With SOGGA, we obtain for CsRb2YI6 (space group R3) a calculated band gap of 3.60 eV. With B1WC, we obtain for CsPO3 (space group Immm) a calculated band gap of 6.43 eV. Calculations on CdZn4Te5 (space group P3m1, No. 156) (+1% biaxial strain in the (0001) plane) with DD-RSH-CAM yield a calculated band gap of 2.18 eV. With HSE06, we obtain for TiS2 (space group I41/amd) (remark: doubtful) a calculated band gap of 0.26 eV. As measured, TiS2 (CdI2 type, P-3m1) has a band gap of 0.3 eV (single crystal). With HSE06, we obtain for RbPSe3 (space group Immm, No. 71) (on the lattice of RbPS3) a calculated band gap of 1.23 eV. With HSE06, we obtain for sodium tungstate (Na2WO4) (space group I-42m, No. 121) a calculated band gap of 6.31 eV. Calculations on MgLa2SiO6 (space group I4/m, No. 87) (-1.2% biaxial strain in the (001) plane) with DD-r2SCANH+SOC yield a calculated band gap of 5.60 eV. With HSE06, we obtain for LuInSe2 (space group R3m, No. 160) (+0.5% biaxial strain in the (0001) plane) a calculated band gap of 1.10 eV. Calculations on rock-salt CaO (space group Fm-3m) with HSE06 yield a calculated band gap of 5.26 eV. As measured, CaO (Fm-3m) has a band gap of 6.9 eV (direct, from optical data). With HSE12s, we obtain for LiMoOsIn (space group F-43m) a calculated band gap of 0.00 eV. With r2SCAN, we obtain for Hf2SnTiO8 (space group Cmm2, No. 35) a calculated band gap of 2.83 eV. With HSE06, we obtain for Sn3Ge5 (space group I-42m) a calculated band gap of 0.00 eV. Calculations on CsRb3H4Se4 (space group P1, No. 1) with HSE06 yield a calculated band gap of 3.62 eV. Calculations on Ag2SnGeBr6 (space group R3, No. 146) (-1.5% uniaxial strain along [0001]) with TASK yield a calculated band gap of 3.88 eV. With AK13, we obtain for LiTaO2 (space group P63/mmc) a calculated band gap of 2.16 eV. With PBEsol, we obtain for wurtzite boron phosphide (-1% biaxial strain in the (0001) plane) a calculated band gap of 0.68 eV. Experimentally, unstrained BP (adamantine, F-43m) has a band gap of 2.0 eV (300 K). With r2SCAN, we obtain for BaHfSb2O8 (space group C2/m, No. 12) a calculated band gap of 3.19 eV. With HSE06+D3(BJ), we obtain for Ti3PtSe8 (space group P-3m1, No. 164) (on the lattice of Hf3PtSe8) (remark: doubtful: the gap is so narrow that the bands may be crossed or inverted) a calculated band gap of 0.13 eV. Calculations on Nb2CSeTe (space group Cm, No. 8) with HSE06+D3(BJ) yield a calculated band gap of 0.00 eV. With HSE06, we obtain for NbAuAl (space group P-6m2, No. 187) a calculated band gap of 0.00 eV. Calculations on HfTaSi (space group P4/nmm) with SOGGA yield a calculated band gap of 0.00 eV. With HSE06, we obtain for Ca3AgGa2 (space group P4/mmm, No. 123) a calculated band gap of 0.00 eV. Calculations on W2SnS3Se3 (space group Cm, No. 8) with evGW@r2SCAN yield a calculated band gap of 0.78 eV. With LDA, we obtain for Li2HgSiS2Se2 (space group Fmm2, No. 42) a calculated band gap of 1.31 eV.